First-principles data

Crystal & System & Functional & Remark & Result \\
\hline
CH$_3$CHI* on Ru(0001) at an EtCp precoverage of 1.9 nm⁻² & 1.59 nm² surface supercell & rev-vdW-DF2 & this method missed its lab check on clean surfaces & E$_f$ [CH$_4$(g)/HI(g)/H$_2$(g) reference] 2.08 eV \\
the reaction NH3* → NH2* + H* on Rh(111) precovered with 11.9 O per nm² & 1.01 nm² cell & r²SCAN+rVV10//rev-vdW-DF2 & not checked against measurements; the slab's lower magnetic state isn't used & reaction energy with each species adsorbed separately 1.48 eV \\